Q: What does Boltzmann transport at a constant relaxation time (r2SCAN's bands fitted to HSE06's, with spin-orbit coupling) give for cubic NiP2 (temperature: 600, bands: hse06)?
A: The intrinsic (undoped) thermoelectric power at 600 K is 111 μV K⁻¹.